Computed values

formula & symmetry & system & method & remark & magnetic moment [μ_B/atom] \\
\hline
VZn3 & Fm-3m & - & AM05 & - & 0.55 \\
Fe2CoPtNi2 & P4mm & -2.4% biaxial strain in the (110) plane & HISS & doubtful: it relaxed to a cell whose proportions differ from the given one's by over 8% & 1.80 \\
MnFr$_2$I$_2$Cl$_4$ & I4/mmm, #139 & - & MGGAC & - & 0.33 \\
ordered Zr$_{0.5}$Ti$_{0.5}$Fe$_2$ & F$\bar{4}$3m, #216 & - & AM05 & doubtful & 0.94 \\
Au$_2$Ni$_3$Y & P6/mmm, #191 & at the lattice parameters of YNi$_3$Cu$_2$ & HSE06 & - & 0.32 \\
Zn$_2$BeMnO$_4$ & I$\bar{4}$2m, #121 & uniaxially strained by -0.8% along [110] & PBEsol & - & 0.62 \\
PtMn & Pmma, #51 & - & r²SCAN+rVV10 & - & 0.00 \\
PtVTe$_4$ & P$\bar{3}$m1, #164 & - & LDA (VWN) & - & 0.25 \\
Ni$_2$Cu$_3$Ru & P3m1, #156 & - & rMS-RPBEl & - & 0.21 \\
PbPd$_2$Mn & Fm$\bar{3}$m, #225 & +2.4% (001) biaxial strain & TM & - & 1.07 \\
L10 AlMn & - & uniaxially strained by -1% along [100] & r²SCAN+rVV10 & - & 1.35 \\
EuMg$_2$As$_2$ & P$\bar{3}$m1, #164 & -1.5% equibiaxial strain in (0001), other strain components zero & PBEsol+D3(BJ)+U & - & 1.40 \\
AlFe & Imma, #74 & - & r2SCAN & - & 1.09 \\
InAg$_2$PdCo & P3m1, #156 & +1.6% (0001) biaxial strain & LDA & - & 0.35 \\
MnIr3Al2 & P-3m1 & - & r2SCAN & - & 0.71 \\
MnTe & P6$_3$/mmc, #194 & - & PBEsol+SOC & not the ground state & 1.82 \\
FeNb$_2$ & P$\bar{3}$m1, #164 & at the lattice parameters of Nb$_2$Ru & r2SCAN & - & 0.41 \\
FePdOTe & P4/nmm, #129 & at p = 4.5 GPa & PBEsol+SOC & - & 0.74 \\
MoCs$_2$F$_5$ & P4/mmm, #123 & - & SCAN & not the ground state & 0.38 \\
Sm2Rh6BC & Fm-3m & - & WC & - & 1.00 \\
GaAu$_2$Mn & Fm$\bar{3}$m, #225 & - & BLYP & - & 0.99 \\
CuF$_3$ & C2/m, #12 & -2.4% equibiaxial strain in (001), other strain components zero & r²SCAN+rVV10 & - & 0.50 \\
LaCoNiAs2 & I-4m2 & -1% uniaxial strain along [001] & optB86b-vdW & - & 0.11 \\
NiCoZrSi$_2$ & I$\bar{4}$m2, #119 & - & HSE06 & - & 0.33 \\